We ran r²SCAN on Al substituting for Zn (site 2 of 3) in Mg3Cd2Zn3Se8 [Pm] (1 in 6) and found that its a-axis length is 7.257 Å, its unit-cell parameter b is 4.196 Å, its c lattice constant is 13.81 Å, its avg. dopant–NN distance (4 neighbors) is 2.483 Å and its change in average atomic volume is 1.404 %. When a (010) slab of Na2HOBr [P21/m] (3.7 Å thick layer) is calculated with r2SCAN+D4 (remark: doubtful: this method may have relaxed the cell to another structure than the given one), the VBM depth below vacuum is 6.07 eV. We ran r2SCAN+SOC on a (001) slab of cubic Zr2C [Fd-3m] (4.7 Å thick layer) and found that its electron affinity (EA) is 3.45 eV. When MnRh3Ga2 [P2/m] is calculated with GGA-PBEsol, the net magnetization is 0.73 μB/atom.